r2SCAN gives I substituting for Te (5-fold site) in Sc4Te4Se (space group C2/m) (1 in 12) a DOS within ~0.4 eV of E$_F$ of 0.475 states/eV per atom.

LDA predicts that orthorhombic As1 Cu3 S2 Se2 (space group Fmm2, No. 42) has a DOS within ~0.4 eV of E$_F$ of 0.332 states/eV per atom.

MS0 gives a Pt$_\text{Ag}$ center in cubic Ag1 In1 Ir1 Mg1 (space group F$\bar{4}$3m, No. 216) (1 out of 8) a DOS within ~0.4 eV of E$_F$ of 0.374 states/eV per atom.

r2SCAN predicts that a Hf$_\text{Ir}$ center in Cu3Au-type NbIr$_3$ (1 out of 24) has a DOS within ~0.4 eV of E$_F$ of 0.421 states/eV per atom.

optB86b-vdW predicts that Al substituting for Ge in Hf4SnGe (space group P4/mcc) (25% Al) has a DOS within ~0.4 eV of E$_F$ of 0.573 states/eV per atom.

PBEsol predicts that Ta3PdPt2 (space group P4/mmm) has a DOS within ~0.4 eV of E$_F$ of 0.614 states/eV per atom, a Hill-averaged shear modulus G$_H$ of 116.7 GPa, an E$_{VRH}$ of 304.0 GPa, a c$_{11}$ of 475.6 GPa, a c$_{12}$ of 105.8 GPa and a c$_{13}$ of 181.1 GPa.

OFR2 gives a C$_\text{Au}^{0}$ center in hexagonal Au1 C2 P1 Ta4 (space group P$\bar{6}$m2, No. 187) (simulation box of 32 atoms) a DOS within ~0.4 eV of E$_F$ of 0.343 states/eV per atom.

HSE06 gives a V$_\text{Ca}^{0}$ center in trigonal Au3 Ca2 Zn6 (space group P31m, No. 157) (simulation box of 33 atoms) a DOS within ~0.4 eV of E$_F$ of 0.357 states/eV per atom.

r2SCAN gives tetragonal In1 La2 Pd3 Si4 (space group P$\bar{4}$m2, No. 115) a DOS within ~0.4 eV of E$_F$ of 0.315 states/eV per atom.

HSE06 gives MgLaIr2Ge2 (space group P-3m1) a DOS within ~0.4 eV of E$_F$ of 0.365 states/eV per atom.

r²SCAN+SOC gives a Va$_\text{Nb}^{0}$ center in cubic Nb1 V2 (space group Fd$\bar{3}$m, No. 227) (simulation box of 24 atoms) (remark: doubtful: the average over energy may be far from the value at the Fermi level itself, and can even change the other way) a DOS within ~0.4 eV of E$_F$ of 1.243 states/eV per atom.

r²SCAN+SOC predicts that Ga substituting for Ge (site 4 of 6) in Ge3C4 (space group Cm) (1 in 18) has a DOS within ~0.4 eV of E$_F$ of 0.164 states/eV per atom.

r²SCAN+rVV10 predicts that a Si$_\text{Al}^{0}$ center in trigonal Al3 Mn1 Sc3 Si2 (space group P31m, No. 157) (simulation box of 27 atoms) (remark: not the ground state) has a DOS within ~0.4 eV of E$_F$ of 0.424 states/eV per atom, a spin polarization near the Fermi level of -22.42 %, a total spin moment per cell of 4.954 Bohr magnetons and a largest local spin magnetic moment μ$_{spin}$ of 2.558 Bohr magnetons.

r²SCAN+SOC predicts that an Ag$_\text{Zr}^{0}$ center (14-fold site) in tetragonal Ag1 Pt1 Zr4 (space group P4/mmm, No. 123) (simulation box of 24 atoms) has a DOS within ~0.4 eV of E$_F$ of 0.724 states/eV per atom.

MS-PBEl gives Zn substituting for Ga in Zr5Co2Ga (space group I4/mcm) (1 in 4) a DOS within ~0.4 eV of E$_F$ of 1.131 states/eV per atom.

N12 predicts that a V$_\text{Ni}^{0}$ center (site 4 of 4) in tetragonal Ni9 Sb2 Ti1 (space group P4/mmm, No. 123) (simulation box of 48 atoms) has a DOS within ~0.4 eV of E$_F$ of 0.646 states/eV per atom.